Computed values

When Lu2NbO5(OH) [No. 14] is calculated with DFT (r2SCAN), the total magnetic moment per atom is 0.00 μB per atom.
When Pr2Y4O9 [Cm] is calculated with DFT (r2SCAN), the theoretical density is 5.92 g cm⁻³.
When 2H-MoSe2 is calculated with r2SCAN+D4, the computed E_g (freestanding monolayer) is 1.56 eV.
We ran DFT (r2SCAN) on Ba2LaSc2NbO9 [No. 164] and found that its ΔH_f is -3.50 eV/atom.
When antifluorite Rb2S [No. 225] is calculated with r2SCAN+rVV10, the modulus of rigidity is 8 GPa and the elastic modulus (E) is 20 GPa.
We ran DFT (r2SCAN) on Pa2Ru2Sn [No. 141] and found that its mean atomic volume is 21.7 Å³/atom.
When Bi2Ge2Se5 [No. 164] is calculated with HSE06 with spin-orbit coupling, the ΔE_g (smallest vertical gap minus band gap, HSE06 with SOC) is 0.00 eV and the spin–orbit lowering of the HSE06 gap E_g is 0.40 eV.
We ran hybrid DFT (HSE06) on ThTiO4 [No. 14] and found that its computed smallest direct gap is 4.77 eV.
We ran PBE0 on Pb2CdF6 [No. 189] and found that its total magnetic moment per atom is 0.00 μB per atom.
When NpGa2 [No. 141] is calculated with DFT (r2SCAN), the total magnetic moment per atom is 0.00 μB per atom.
We ran DFT (r2SCAN) on La2MgAl2 [P4/mbm] (no spin) and found that its computed E_gap is 0.00 eV.
We ran r2SCANh on double perovskite Ba2LuBiO6 and found that its ΔH_f is -2.67 eV/atom.
When KBiPd2O4 [P4/mmm] is calculated with r2SCAN+rVV10, the ΔH_f is -0.97 eV/atom.
We ran r2SCAN+U on MnPdF4 [No. 65] and found that its ΔH_f is -2.19 eV/atom.
We ran r2SCAN+rVV10 on KCuP [P63/mmc] and found that its mean atomic volume is 22.2 Å³/atom.
We ran hybrid DFT (HSE06) on 2H-LiTaSe2 and found that its computed smallest direct gap is 1.80 eV.